At the scalar-relativistic MP2 level, a free pair of neutral selenium and osmium atoms (lowest electronic state found, relative to the separate atoms) (remark: not checked against measurements; lacks spin-orbit coupling, which matters here) shows an interaction energy ΔE_int at 1.1 Å of 126.9 eV, an interaction energy ΔE_int at 1.2 Å of 78.03 eV, an interaction energy ΔE_int at 1.3 Å of 47.17 eV, an interaction energy ΔE_int at 1.4 Å of 27.58 eV, an interaction energy ΔE_int at 1.5 Å of 15.10 eV and an interaction energy ΔE_int at 1.6 Å of 7.208 eV.

At the scalar-relativistic MP2 level, a free pair of neutral ruthenium and bismuth atoms (lowest electronic state found, relative to the separate atoms) (remark: not checked against measurements; lacks spin-orbit coupling, which matters here; less sure, as one determinant describes the pair poorly) shows an interaction energy ΔE_int at 1.3 Å of 87.07 eV.

At the scalar-relativistic MP2 level, a free pair of neutral boron and chromium atoms (lowest electronic state found, relative to the separate atoms) (remark: not checked against measurements) shows an interaction energy ΔE_int at 0.35 Å of 742.1 eV, an interaction energy ΔE_int at 0.4 Å of 531.2 eV, an interaction energy ΔE_int at 0.45 Å of 392.7 eV, an interaction energy ΔE_int at 0.5 Å of 295.5 eV, an interaction energy ΔE_int at 0.6 Å of 167.4 eV and an interaction energy ΔE_int at 0.7 Å of 93.45 eV.

At the scalar-relativistic LDA level, a free pair of neutral cobalt and palladium atoms (lowest electronic state found, relative to the separate atoms) (remark: not checked against measurements) shows an interaction energy ΔE_int at 0.7 Å of 555.1 eV, an interaction energy ΔE_int at 0.8 Å of 318.4 eV, an interaction energy ΔE_int at 0.9 Å of 190.2 eV, an interaction energy ΔE_int at 1 Å of 116.0 eV, an interaction energy ΔE_int at 1.1 Å of 70.78 eV and an interaction energy ΔE_int at 1.2 Å of 42.57 eV.

According to scalar-relativistic PBE0, a free pair of neutral rubidium and lutetium atoms (lowest electronic state found, relative to the separate atoms) (remark: not checked against measurements) has an interaction energy ΔE_int at 0.8 Å of 545.2 eV, an interaction energy ΔE_int at 0.9 Å of 340.6 eV, an interaction energy ΔE_int at 1 Å of 218.4 eV, an interaction energy ΔE_int at 1.1 Å of 144.1 eV, an interaction energy ΔE_int at 1.2 Å of 96.26 eV and an interaction energy ΔE_int at 1.3 Å of 65.47 eV.

According to scalar-relativistic r²SCAN, a free pair of neutral nickel and cesium atoms (lowest electronic state found, relative to the separate atoms) (remark: not checked against measurements) has an interaction energy ΔE_int at 2.2 Å of -0.707 eV.

According to scalar-relativistic LDA, a free pair of neutral beryllium and indium atoms (lowest electronic state found, relative to the separate atoms) (remark: not checked against measurements) has an interaction energy ΔE_int at 1.5 Å of 5.392 eV, an interaction energy ΔE_int at 1.6 Å of 3.447 eV, an interaction energy ΔE_int at 1.8 Å of 1.160 eV, an interaction energy ΔE_int at 2 Å of -0.227 eV, an interaction energy ΔE_int at 2.2 Å of -0.853 eV and an interaction energy ΔE_int at 2.4 Å of -1.064 eV.

According to scalar-relativistic Hartree-Fock, a free pair of neutral nitrogen and calcium atoms (lowest electronic state found, relative to the separate atoms) (remark: not checked against measurements) has an interaction energy ΔE_int at 0.35 Å of 927.6 eV, an interaction energy ΔE_int at 0.4 Å of 674.5 eV, an interaction energy ΔE_int at 0.45 Å of 507.5 eV, an interaction energy ΔE_int at 0.6 Å of 224.1 eV, an interaction energy ΔE_int at 0.7 Å of 126.9 eV and an interaction energy ΔE_int at 0.8 Å of 72.83 eV.

At the scalar-relativistic MP2 level, a free pair of neutral hydrogen and rhodium atoms (lowest electronic state found, relative to the separate atoms) (remark: not checked against measurements) shows an interaction energy ΔE_int at 0.6 Å of 56.51 eV, an interaction energy ΔE_int at 0.7 Å of 30.54 eV, an interaction energy ΔE_int at 0.8 Å of 16.20 eV, an interaction energy ΔE_int at 0.9 Å of 7.932 eV, an interaction energy ΔE_int at 1 Å of 3.031 eV and an interaction energy ΔE_int at 1.1 Å of 0.128 eV.

According to scalar-relativistic PBE0, a free pair of neutral neon and yttrium atoms (lowest electronic state found, relative to the separate atoms) (remark: not checked against measurements) has an interaction energy ΔE_int at 1.1 Å of 45.48 eV, an interaction energy ΔE_int at 1.2 Å of 30.78 eV, an interaction energy ΔE_int at 1.3 Å of 20.70 eV, an interaction energy ΔE_int at 1.4 Å of 13.78 eV, an interaction energy ΔE_int at 1.5 Å of 9.097 eV and an interaction energy ΔE_int at 1.6 Å of 5.985 eV.

At the scalar-relativistic ωB97M-V level, a free pair of neutral lithium and iron atoms (lowest electronic state found, relative to the separate atoms) (remark: not checked against measurements) shows an interaction energy ΔE_int at 1.3 Å of 3.884 eV, an interaction energy ΔE_int at 1.4 Å of 2.566 eV, an interaction energy ΔE_int at 1.5 Å of 1.624 eV, an interaction energy ΔE_int at 1.6 Å of 0.926 eV, an interaction energy ΔE_int at 1.8 Å of 0.016 eV and an interaction energy ΔE_int at 2 Å of -0.455 eV.

According to scalar-relativistic Hartree-Fock, an isolated pair of neutral Sr and Re atoms (lowest electronic state found, relative to the separate atoms) (remark: not checked against measurements; lacks spin-orbit coupling, which matters here) has an interaction energy ΔE_int at 1.1 Å of 150.7 eV, an interaction energy ΔE_int at 1.2 Å of 98.25 eV, an interaction energy ΔE_int at 1.3 Å of 65.25 eV, an interaction energy ΔE_int at 1.4 Å of 43.56 eV, an interaction energy ΔE_int at 1.5 Å of 29.54 eV and an interaction energy ΔE_int at 1.6 Å of 20.52 eV.